DFT results

- defect chalcopyrite CdGa$_{2}$Te$_{4}$: DFT (r2SCAN) E$_{f}$ -0.5 eV/atom